First-principles data

CSiTi₂ MAX phase, element: Si | PBEsol, harmonic | 1D u_rms (Si, 298 K, PBEsol): 0.090 angstrom